When the reaction N (adatom) + Si (top layer) → N (top layer) + Si (adatom) (incorporation of an adatom) on clean Si(001)-2×1, strained by +3.0% in its plane (2.51 nm² cell) is calculated with r²SCAN+rVV10 (remark: not checked against measurements; a bare dimer is flat rather than buckled in some state; its electronic state is in doubt; on this stretched face a flat dimer may be lower), the incorporation energy (negative if favorable) is 0.15 eV.

We ran rev-vdW-DF2//r²SCAN+rVV10 on the reaction N (adatom) + As (top layer) → N (top layer) + As (adatom) (incorporation of an adatom) on clean GaAs(110) (1.35 nm² cell) (remark: not checked against measurements; includes a rearrangement of the surface) and found that its incorporation energy (negative if favorable) is -0.77 eV.